A neutral Sr self-interstitial in Sr4PtPd5P6 (space group Immm, #71) (simulation box of 32 atoms) was studied in HSE06, where its D(E) averaged from about 0.4 eV below to about 0.4 eV above EF equals 0.238 states/eV per atom. Within HISS, Ga substituting for As (5-fold site) in LaRhCoAs2 (space group P4/nmm) (25% Ga) is found to have a D(E) averaged from about 0.4 eV below to about 0.4 eV above EF of 0.289 states/eV per atom. Ti4C3O (space group Cmmm, #65) was studied in TASK, where its D(E) averaged from about 0.4 eV below to about 0.4 eV above EF equals 0.294 states/eV per atom. Sb substituting for S in CrAg3S4 (space group I-42m) (1 in 16) was studied in PBEsol, where its D(E) averaged from about 0.4 eV below to about 0.4 eV above EF equals 0.386 states/eV per atom, its spin polarization near the Fermi level equals 49.24 %, its net μ_spin per cell equals 4.24 μ_B and its max. atomic spin moment ms equals 1.352 μ_B. Within r2SCAN, BaSr3Ca2Tc2O12 (space group P-4, #81) is found to have a D(E) averaged from about 0.4 eV below to about 0.4 eV above EF of 0.544 states/eV per atom and an enthalpy of mixing ΔH_mix from the I4/m end members Ba2CaTcO6 and Sr2CaTcO6 of 6.282 meV per atom. Within r2SCAN+SOC, a neutral Rh-on-Sn antisite (next to 5 Ca, 2 Pd, 1 Rh and 4 Sn) in Ca2RhPdSn4 (space group Amm2) (32-atom cell) is found to have a D(E) averaged from about 0.4 eV below to about 0.4 eV above EF of 0.406 states/eV per atom. Substitutional Y on the Ta site (site 1 of 2) in Ta2WMoS8 (space group P3m1, #156) (substitution level 1/6) was studied in HSE06, where its D(E) averaged from about 0.4 eV below to about 0.4 eV above EF equals 0.238 states/eV per atom. Ti2STe3 (space group Pm, #6) was studied in rVV10, where its D(E) averaged from about 0.4 eV below to about 0.4 eV above EF equals 0.535 states/eV per atom. Ti2FeIr2PdAl2 (space group P-4m2, #115) was studied in PBEsol, where its D(E) averaged from about 0.4 eV below to about 0.4 eV above EF equals 0.536 states/eV per atom, its spin polarization near the Fermi level equals 19.15 % and its max. atomic spin moment ms equals 0.687 μ_B. A neutral Co vacancy defect (site 3 of 4) in TiMoCo6 (space group Pmm2, #25) (simulation box of 32 atoms) was studied in PBEsol, where its D(E) averaged from about 0.4 eV below to about 0.4 eV above EF equals 1.295 states/eV per atom, its spin polarization near the Fermi level equals -11.89 %, its net μ_spin per cell equals 8.923 μ_B and its max. atomic spin moment ms equals 0.748 μ_B. Within HSE06, substitutional W on the Sb site (site 1 of 2) in Y6Bi2Sb3Te (space group P-1, #2) (substitution level 1/9) is found to have a D(E) averaged from about 0.4 eV below to about 0.4 eV above EF of 0.161 states/eV per atom. Within HSE06, substitutional C on the N site (site 2 of 8) in Hf3Zr4TiN8 (space group P3m1, #156) (4.17% C substitution) is found to have a D(E) averaged from about 0.4 eV below to about 0.4 eV above EF of 0.206 states/eV per atom. Substitutional Li on the Pt site in L12 TiPt3 (space group Pm-3m, #221) (substitution level 1/24) was studied in HSE06, where its D(E) averaged from about 0.4 eV below to about 0.4 eV above EF equals 0.477 states/eV per atom. Within r2SCAN, Mn substituting for Co in ZrRuCoGa (space group F-43m) (25% Mn) is found to have a D(E) averaged from about 0.4 eV below to about 0.4 eV above EF of 0.323 states/eV per atom, a spin polarization near the Fermi level of 47.94 %, a net μ_spin per cell of 4.079 μ_B and a max. atomic spin moment ms of 3.479 μ_B. NbMo2SSe5 (space group Cm, #8) was studied in LDA, where its D(E) averaged from about 0.4 eV below to about 0.4 eV above EF equals 0.385 states/eV per atom. Within r2SCAN, a neutral Cu vacancy defect in Cu2In (space group Fd-3m, #227) (simulation box of 24 atoms) (remark: doubtful) is found to have a D(E) averaged from about 0.4 eV below to about 0.4 eV above EF of 0.339 states/eV per atom. Within r2SCAN, a neutral Rh vacancy defect in Rh2Pt (space group I4/mmm, #139) (simulation box of 27 atoms) is found to have a D(E) averaged from about 0.4 eV below to about 0.4 eV above EF of 1.391 states/eV per atom. Neutral antisite Co on the Ti sublattice in Ti2RhCo5 (space group I4/mmm, #139) (simulation box of 32 atoms) was studied in PBEsol, where its D(E) averaged from about 0.4 eV below to about 0.4 eV above EF equals 1.268 states/eV per atom, its spin polarization near the Fermi level equals -28.65 %, its net μ_spin per cell equals 19.56 μ_B and its max. atomic spin moment ms equals 1.783 μ_B. YZr2N3 (space group I4/mmm) was studied in r2SCAN, where its D(E) averaged from about 0.4 eV below to about 0.4 eV above EF equals 0.257 states/eV per atom. A neutral Rh vacancy defect in Ti3Rh2NiGaAl2 (space group Amm2, #38) (simulation box of 27 atoms) was studied in HSE06, where its D(E) averaged from about 0.4 eV below to about 0.4 eV above EF equals 0.344 states/eV per atom. Mn3AuN (space group Pm-3m, #221) was studied in mTASK (remark: not the ground state), where its D(E) averaged from about 0.4 eV below to about 0.4 eV above EF equals 0.241 states/eV per atom, its spin polarization near the Fermi level equals -15.67 % and its max. atomic spin moment ms equals 3.937 μ_B. Within SCAN+rVV10, a neutral interstitial C atom in Co2PdNi (space group P-6m2, #187) (simulation box of 36 atoms) is found to have a D(E) averaged from about 0.4 eV below to about 0.4 eV above EF of 0.935 states/eV per atom, a spin polarization near the Fermi level of -65.82 % and a max. atomic spin moment ms of 2.049 μ_B. Within HSE06, PtPd5Cu6 (space group Cmmm, #65) is found to have a D(E) averaged from about 0.4 eV below to about 0.4 eV above EF of 0.514 states/eV per atom. Ti4Fe3Ni (space group Pmmm, #47) was studied in r2SCAN, where its D(E) averaged from about 0.4 eV below to about 0.4 eV above EF equals 0.717 states/eV per atom. Substitutional Sc on the Hf site (site 2 of 2) in SrHf3As4 (space group P63/mmc, #194) (substitution level 1/18) was studied in PBEsol, where its D(E) averaged from about 0.4 eV below to about 0.4 eV above EF equals 0.334 states/eV per atom. Within AM05, In4BiTe3 (space group I4/mmm, #139) is found to have a D(E) averaged from about 0.4 eV below to about 0.4 eV above EF of 0.372 states/eV per atom. Cu8TeSe3S4 (space group P1) was studied in HSE06, where its D(E) averaged from about 0.4 eV below to about 0.4 eV above EF equals 0.079 states/eV per atom. Substitutional Ga on the Ni site (next to 4 Fe and 8 Ni) in Fe4Pt4Ni5 (space group P-1, #2) (substitution level 1/10) was studied in vdW-DF2, where its D(E) averaged from about 0.4 eV below to about 0.4 eV above EF equals 1.018 states/eV per atom, its spin polarization near the Fermi level equals -39.42 %, its net μ_spin per cell equals 28.95 μ_B and its max. atomic spin moment ms equals 2.733 μ_B. Within LDA, LaYAgZn (space group F-43m) is found to have a D(E) averaged from about 0.4 eV below to about 0.4 eV above EF of 1.040 states/eV per atom. Within PBEsol, substitutional Cr on the Ti site in Cu3Au-type TiIr3 (substitution level 1/8) is found to have a D(E) averaged from about 0.4 eV below to about 0.4 eV above EF of 0.670 states/eV per atom. A neutral interstitial N atom in ZrTiTe4 (space group P2/m, #10) (simulation box of 48 atoms) was studied in LDA, where its D(E) averaged from about 0.4 eV below to about 0.4 eV above EF equals 0.435 states/eV per atom. Substitutional Li on the Au site in YAuSi (space group P31m, #157) (substitution level 1/9) was studied in mBEEF, where its D(E) averaged from about 0.4 eV below to about 0.4 eV above EF equals 0.180 states/eV per atom.